DFT results

OFR2 run on Ti₄AlC₂S (P6̄m2) finished: V/N = 13 A^3/atom
GGA-PBEsol run on Zr₆InBi (Pm3̄) finished: ΔHf = -0.3 eV/atom